Computed values

According to HSE06, orthorhombic Sn₃Ti₃ZrHf₂ (#38) (remark: doubtful: it includes the strain energy of another functional's geometry) has a mixing enthalpy with respect to P6̄2m ZrTiSn and P6̄2m HfTiSn of -0.093 meV/atom.